DFT results

Compound & System & Theory & Remark & Result \\
\hline
a-Si$_3$N$_4$ surface at coverages of 4.3 nm⁻² for NH$_2$ and 4.3 nm⁻² for NH & surface N atom (bonded to 2 Si; accepting an H bond from N; 1.8 Å below the adsorbate-free surface's top heavy atom) beside intact adsorbed BuNH2, coverage 0.86 per nm² & PBEsol ΔSCF on r2SCAN+rVV10 geometries & its lab check passed, but had no case like this; one small patch, and a learned potential made the glass; the surface is metastable, as it has a lower form; a bond of the surface opens & core-level N 1s binding energy (from the vacuum level of the adsorbate-free surface, calibrated to one measured line) 399.65 eV; core-level N 1s binding-energy shift (relative to the substrate's own line) -1.51 eV \\
θ-TaN(0001), with a full layer of NH in the places of the next N & surface N atom (bonded to 6 Ta; 2.7 Å below the surface's top heavy atom; one of 12 alike) & RPBE ΔSCF on r2SCAN+rVV10 geometries & its lab check passed, but had no case like this; an idealized termination; the slab is probably too thin, so it may be 0.4 eV off & core-level N 1s binding energy (from the Fermi level, calibrated to one measured line) 397.29 eV; core-level N 1s binding-energy shift (relative to the substrate's own line) -0.73 eV \\
a-SiO$_2$ with OH coverage of 4.1 nm⁻² & N atom (bonded to 2 C and Al; accepting an H bond from O) of intact adsorbed Al(NMe2)3, coverage 0.69 per nm² & HSE06 ΔSCF on r2SCAN+rVV10 geometries & its lab check passed, but had no case like this; one small patch, and a learned potential made the glass; the surface is metastable, as it has a lower form; at best metastable, as a reacted form is lower & core-level N 1s binding energy (from the vacuum level of the adsorbate-free surface, calibrated to one measured line) 404.04 eV \\
(2×2)-O_hcp/Ru(0001) at θ_O = 0.25 & N atom (in H3N2; bonded to H and N, and to 2 Ru of the surface) of the adsorbed product of the step N2H4 → NHNH2* + H* (N2H4 dissociates at a bond to H), coverage 0.99 per nm² & PBEsol ΔSCF on r2SCAN+rVV10 geometries & the product may have lower forms & core-level N 1s binding energy (from the Fermi level, calibrated to one measured line) 399.52 eV \\